First-principles data

Ga$_8$BiAs$_7$ (space group #216) by r2SCAN+rVV10 => shear modulus 43 GPa, Young's modulus 108 GPa
YSc$_3$O$_6$ (space group #73) by r2SCAN => shear modulus 79 GPa, Young's modulus 206 GPa
Ti$_4$RuHg (space group #123) by r2SCAN => shear modulus 66 GPa, Young's modulus 169 GPa
Ca$_4$Cu$_3$Al (space group #8) by r2SCAN => shear modulus 16 GPa, Young's modulus 41 GPa
Nb$_3$Mo$_7$ (space group #123) by r2SCAN => shear modulus 106 GPa, Young's modulus 277 GPa
Pa3Mn2Al3 (space group Cmcm) by r2SCAN => shear modulus 42 GPa, Young's modulus 108 GPa
Pd$_2$CuGa$_6$ (space group #164) by r2SCAN => shear modulus 26 GPa, Young's modulus 73 GPa
NiCd (space group #227) by r2SCAN => shear modulus 42 GPa, Young's modulus 110 GPa
AgBS2 (space group I-42d) by r2SCAN => shear modulus 27 GPa, Young's modulus 73 GPa
ordered Mg$_{0.2}$Cd$_{0.8}$O (space group #166) by r2SCAN => shear modulus 60 GPa, Young's modulus 159 GPa
BaLaZnRuO$_6$ (space group #1) by r2SCAN => shear modulus 59 GPa, Young's modulus 156 GPa
ordered Mg$_{0.5}$Zn$_{0.5}$S (space group #115) by r2SCAN+rVV10 => shear modulus 26 GPa, Young's modulus 69 GPa